{"formula": "Ag2Cl6Pd", "sg": "Pnnm, No. 58", "xc": "DFT (r2SCAN)", "net magnetic moment [μB per atom]": 0.00}
{"formula": "ordered AgTa0.5Nb0.5O3", "sg": "R3, No. 146", "xc": "r2SCANh", "net magnetic moment [μB per atom]": 0.00}